First-principles data

- Fe (elemental iron), (0001)-cut slab, ~8 Å thick, outermost Fe replaced by Ag: DFT-PBEsol N(E) within ~0.2 eV of EF 0.815 states/eV per atom, degree of spin polarisation around EF 39.28 %, highest spin moment of any atom 0.565 μ_B
- La3Ga3Ge [Imm2], (010) surface plane, 6.6 Å thick film: hybrid DFT (HSE06) N(E) within ~0.2 eV of EF 0.708 states/eV per atom
- Mg3MoN3 [Cmcm], (001) surface plane, 8.9 Å thick film: hybrid DFT (HSE06) N(E) within ~0.2 eV of EF 0.174 states/eV per atom
- Hf2Ni2Au [P4/mbm]: hybrid DFT (HSE06) N(E) within ~0.2 eV of EF 0.293 states/eV per atom